When MoNi$_5$(100) (Cmmm) (slab thickness = 7.1 Å) is calculated with PET-OMat-S (machine-learned potential), the surface energy σ is 2.50 J/m².
When ZnGa2SiAs4 (I-42m) is calculated with HSE06 (remark: doubtful), the average electron effective mass is 0.08 mₑ.
When Pt$_2$Pd$_3$Cu (P4/mmm) is calculated with PBEsol, the V/N is 14.2 Å³ per atom.
When a film with its surfaces parallel to the (110) planes of V$_2$Ga (around 11 Å in thickness) is calculated with r2SCAN, the workfunction is 4.67 eV.
When a (001) film of CoNi (about 8 Å thick ({10-11} on the underlying hexagonal axes), with Ir for the outermost Co) is calculated with PBEsol+DMFT, the maximum long-time d-shell magnetic moment in the paramagnetic phase is 0.988 μB, the largest instantaneous d-electron local moment is 1.662 μB and the quasiparticle mass enhancement is 2.110.
We ran mBEEF on CaTa$_3$O$_8$ (Cm) and found that its near-Fermi-level density of states (DOS, window half-width ≈ 0.4 eV) is 0.242 states/eV per atom.
When AgCu$_5$(100) (Cmmm) (slab thickness = 10.9 Å) is calculated with r2SCAN+SOC, the workfunction is 4.50 eV.
We ran MS-B86bl on MoPt$_2$Se$_2$S$_3$Te (P1) (remark: doubtful) and found that its m$_h$* (harmonic average over directions) is 0.906 mₑ.
When Al$_{\mathrm{Si}}$ (site 5 of 5) in Sn$_3$Si$_5$C$_6$Ge$_2$ (P1) (1 in every 10 substituted) is calculated with r2SCAN, the cell parameter a is 3.369 Å, the unit-cell parameter b is 6.099 Å, the c-axis lattice parameter is 11.97 Å, the average bond length at the dopant site (4 nearest neighbors) is 2.192 Å and the change in average atomic volume is 0.396 %.
We ran PBEsol on Fe$_2$P(100) (Pnma) (slab thickness = 11.0 Å) and found that its near-Fermi-level density of states (DOS, window half-width ≈ 0.2 eV) is 0.976 states/eV per atom, its spin polarization around the Fermi energy is -29.60 % and its largest on-site spin moment is 2.299 μB.
When AgSn$_4$ (Ccce) is calculated with vdW-DF, the formation energy from the elements is 0.11 eV atom⁻¹.
When a two-dimensional crystal of PtSe$_2$ (R$\bar{3}$m) (5 layers thick) is calculated with optB88-vdW, the E$_{vac}$ − E$_{VBM}$ is 5.11 eV.
We ran PBEsol+DMFT on Pd$_2$OCl$_2$ (I4$_1$/amd) and found that its maximum long-time d-shell magnetic moment in the paramagnetic phase is 0.000 μB and its largest instantaneous d-electron local moment is 0.826 μB.
We ran BEEF-vdW on BaCaCdPAs(010) (Cmc2$_1$) (slab thickness = 8.6 Å) and found that its E$_{vac}$ − E$_{VBM}$ is 2.73 eV.
When neutral V$_{\mathrm{Ga}}$ in Zr$_2$GaN (P6$_3$/mmc) (32 atoms per supercell, pure elements as reference) is calculated with mBEEF (remark: doubtful: it includes the strain energy of another functional's geometry), the formation energy E$_f$ is 2.65 eV.
When P$_{\mathrm{S}}$ (site 4 of 4) in Hg$_2$ZnS$_2$Se (Cm) (1 in every 12 substituted) is calculated with MS1 (remark: doubtful: it includes the strain energy of another functional's geometry), the substitution energy E$_{sub}$ is 1.60 eV.